Calculated properties

* HfZrMoSe6 (R3): LDA average DOS within approximately ±0.2 eV of the Fermi level 0.621 states/eV per atom, largest local spin magnetic moment μ_spin 0.000 μ_B, degree of spin polarisation around EF 14.77 %
* MgHF (Ima2): PBEsol atomic volume 10.6 Å^3/atom
* CuMoSe4 (P1), ordered P1 structure with 67% unlike-atom pairs: r²SCAN (remark: doubtful: a label or description may not fit the structure that was computed) atomic volume 20.3 Å^3/atom
* Be3Hg3SeTe5 (P3m1), uniaxial strain ∥ [0001]: +1%: PET-OMAD-S (machine-learned potential) elastic strain energy 0.812 meV atom⁻¹, axial stress under uniaxial loading (tensile positive) 0.922 GPa